Computed values

Q: What does r²SCAN give for an In atom (bonded to 5 O; 3.07 Å from the defect) at interstitial H (charge -1; as H on metal; nearest metals In at 1.8 Å, In at 2.0 Å, Ga at 3.0 Å, Ga at 3.0 Å and In at 3.1 Å) in glassy InGaZnO<sub>4</sub> (remark: such values missed their lab check, which had only other elements; a learned potential made the glass; usually not the lowest form at this charge; includes a lasting rearrangement of the glass; the sign means little, as η is near 1)?
A: The ¹¹⁵In C_Q is -212 MHz and the electric field gradient asymmetry parameter is 0.96.

Task: estimate the r²SCAN result for the Os<sub>Si</sub> defect in α-quartz SiO<sub>2</sub> (P3<sub>2</sub>21) (net spin 2 μB at charge -2 and 3 μB at charge -3) (remark: an unsure charge correction).
Answer: ΔQ (-2/-3) 4.08 amu^½ Å and maximum displacement of any atom between the q = -2 and q = -3 geometries 0.35 angstrom